Computed values

We ran PBEsol at r2SCAN's lattice on a carbon–gallium defect pair (C(As)–Ga(As)) in zinc-blende gallium arsenide (charge +1, Cs symmetry, local vibrational mode: the 3rd highest of 3, mainly a stretch of Ga-C) (remark: the structure may be metastable in r2SCAN; the ground state's spin is unsure) and found that its vibrational wavenumber in the harmonic approximation using a cell with 64 sites and a single k point is 555 1/cm.
When an N atom (in N2O; bonded to N, and to C of the surface) of reacted N2O (turned into CH3N2O (with CH3 from the slab, on Si)) on Si(111)–CH3 (one Si–CH3 bond on each surface Si) (0.87 nm⁻² coverage) is calculated with r2SCAN ΔSCF on r2SCAN+rVV10 geometries (remark: other products may be lower; less sure, as electrons probably drifted into a level that the hole pulls down), the N 1s BE (vs. E_vac of the adsorbate-free surface, one-point calibration to experiment) is 403.39 eV.
When polar orthorhombic (Pca21) ZrO2 with In on 6.25% of the cation sites and compensating vacancies on 1.56% of the O sites ((111) film at 0% biaxial strain, one quasi-random Zr30In2O63 cell, uniform polarization reversal through the tetragonal structure) is calculated with GGA-PBEsol (remark: not checked against measurements), the ferroelectric switching barrier is 29.4 meV per formula unit, the energy of the switched state relative to the initial state, with the dopant sites unchanged is 1.1 meV per formula unit and the Ps along c (ΔP/2) is 50.2 μC/cm2.
We ran HSE on an ordinary Si-Si bond with an additional hydrogen atom close to the interface between SiO2 and fully relaxed Si0.5Ge0.5(001) (distance from interface 2 into the Si0.5Ge0.5: 0.7 Å) (remark: one site in one model; the passivant doesn't stay bonded at the defect; not checked against measurements) and found that its binding energy (positive if bound) relative to interstitial H 8.6 Å into the Si0.5Ge0.5, Fermi level at the CBM of Si0.5Ge0.5 is 0.23 eV.
When a copper dopant on a silicon site in zinc-blende Si0.5Ge0.5 (chemically ordered alloy, total spin moment of 1 μ_B in the 0 charge state and 0 μ_B in the -1 charge state) is calculated with r²SCAN (remark: the spin is unsure; such values missed their lab check), the relaxation energy in charge state 0, from the equilibrium geometry of charge state -1 is 0.03 eV, the mean number of phonons emitted (Huang–Rhys factor) on relaxing in charge state 0 from the charge -1 geometry is 3.7, the effective phonon energy at charge 0, 0/-1 configuration coordinate is 9 meV, the relaxation energy in charge state -1, from the equilibrium geometry of charge state 0 is 0.04 eV, the mean number of phonons emitted (Huang–Rhys factor) on relaxing in charge state -1 from the charge 0 geometry is 3.2 and the effective phonon energy at charge -1, 0/-1 configuration coordinate is 12 meV.
We ran ωB97X-D3(BJ) on the transition state of the gas-phase protolysis Ir(acac)(cod) + H2O2 → Ir(OOH)(cod) + Hacac (singlet path; Hacac: acetylacetone (enol), acac: acetylacetonate, cod: 1,5-cyclooctadiene) and found that its breaking Ir–O bond length is 2.08 Å, its Ir-O Mayer bond order (breaking bond) is 0.50, its breaking H–O bond length is 1.01 Å, its H-O Mayer bond order (breaking bond) is 0.84, its forming Ir–O bond length is 2.24 Å and its MBO(Ir···O) for the bond being formed is 0.29.
When the gas-phase ligand exchange Ru(CH3)Cp(CO)2 + Al(CH3)3 → Ru(CH3)2(CO)2 + Al(CH3)2Cp is calculated with ωB97X-D3(BJ), the entropy change at 298 K and 1 bar from the separated reactants to the singlet activated complex of step 1 of 2 is -190.2 J/(mol K) and the ZPE contribution to ΔH‡ referenced to infinitely separated reactants (singlet channel, step 1 of 2) is 4.0 kJ/mol.
We ran r2SCAN+rVV10 on a single Mg adatom on α-cristobalite SiO2(101) with 2.4 OSiMe3 and 2.4 OH per nm² (before reaction with the surface) (remark: this method missed its lab check; an atom lies within the surface) and found that its energy gain on adsorption of an isolated atom, E(slab) + E(free atom) − E(adatom/slab) is 0.16 eV.
When Si2Cl6* on Mo3Si(110) (Si-terminated) with 14.8 O per nm² pre-adsorbed (1.35 nm² of surface per periodic cell) is calculated with optB88-vdW//rev-vdW-DF2 (remark: the same calculation in rev-vdW-DF2 missed its lab check on clean surfaces; the surface itself rearranges; the layer rearranges into a lower form than its reference; the layer has a lower arrangement that the search missed), the ΔE_ads (negative for stable adsorption) is -0.55 eV.
When an O atom (bonded to 1 In and 2 Ga; 2.62 Å from the defect) at an O vacancy (charge 0; the missing O was bonded to 3 Ga; nearest metals Ga at 1.6 Å, Ga at 2.0 Å, Ga at 2.1 Å, In at 3.3 Å and Ga at 3.4 Å) in amorphous In-Ga oxide (In:Ga = 1:2) is calculated with LAK on r2SCAN geometries (remark: such values missed their lab check; a learned potential made the glass; includes a lasting rearrangement of the glass), the nuclear quadrupole coupling constant C_Q of ¹⁷O is 3.23 MHz.
We ran DD-r2SCAN on a lithium–zinc defect pair (Li(Al)–Zn(Al)) in w-aluminum nitride (ground-state structure at each charge state q) (remark: the pair may not be bound; not checked against measurements) and found that its (-/2-) CTL above the VBM is 2.20 eV, its pressure coefficient of the energy separation from the VBM up to the (-1/-2) level is 0 meV/GPa and its ∂(E_CBM − ε(-1/-2))/∂P is 44 meV/GPa.
We ran LAK on r2SCAN geometries on an O atom (bonded to 1 Ga and 2 Zn; 3.02 Å from the defect) at interstitial H (charge +1; as a hydroxyl; nearest metals Zn at 2.4 Å, Zn at 2.4 Å, Zn at 2.6 Å, Ga at 2.7 Å and Zn at 2.7 Å) in amorphous Ga-Zn mixed oxide with a molar Ga-to-Zn ratio of 1:1 (remark: such values missed their lab check; a learned potential made the glass; includes a lasting rearrangement of the glass) and found that its nuclear quadrupole coupling constant C_Q of ¹⁷O is 4.63 MHz.
When the reaction [Ru(C2H7NO)(H2O)4]²⁺ + H2O = [Ru(C2H7NO)(OH)(H2O)4]⁺ + H⁺ in water (ligand, in any protonation state: ethanolamine) is calculated with ωB97M-V/SMD//B3LYP-D4 with 12 explicit outer waters (remark: this method missed its lab check; the method's mean absolute error on like measurements is 1.6 log units), the pK_a at 25 °C is 10.6 and the standard reaction free energy ΔG° at 25 °C is 60.3 kJ/mol.
We ran harmonic transition-state theory on rev-vdW-DF2 on SiH3CH3(ads) → SiH2CH3(ads) + H(ads) on Si-terminated tetragonal MoSi2(112), PF3-precovered at 4.0 nm⁻² (1.24 nm² of surface per periodic cell) (remark: this method missed its lab check on clean surfaces' barriers; the layer has a lower arrangement that the search missed; the surface itself rearranges; counts from the reactant's rearranged layer; the top may be too high, as its layer is in a higher form than the reactant's; the search may have missed a lower arrangement of the layer; only an estimate, as no saddle converged) and found that its log10 of the reactive sticking coefficient at 300 °C, neglecting site blocking by the layer is -7.3.
When an In atom (with a share of the trapped electrons; neighbours O at 2.10, 2.12, 2.18 and 2.34 Å; nearest metal In at 2.93 Å; 1.58 Å from the defect) at an O vacancy with one H 4.2 Å away (charge -1; as H on metal; the missing O was bonded to 2 In, 1 Ga and 1 Zn; the metals nearest to the vacant site are In at 1.6 Å, In at 2.0 Å, Zn at 2.2 Å, Ga at 3.3 Å and Ga at 3.4 Å) in amorphous form of InGaZnO4 is calculated with HSE06 on r2SCAN geometries (remark: such values missed their lab check, which had only other elements; a learned potential made the glass; metals trap two of the electrons, and in HSE06 such forms are almost never as stable as charge +1), the QCC C_Q for In-115 is 258 MHz and the electric field gradient asymmetry parameter is 0.30.
We ran ωB97X-D3(BJ) on the gas-phase reaction of Nb(N(CH3)2)5 with OH to form Nb(CH3NCH2)(N(CH3)2)4 and H2O and found that its distance between the C and H atoms of the reacting bond in the first reactant is 1.10 Å, its Mayer bond order of the reacting C-H bond in the first reactant is 0.96, its q_Hirshfeld(Nb) in the first reactant is 0.85 e and its Hirshfeld (stockholder) charge on the carbon atom at the site of reaction in the first reactant is -0.08 e.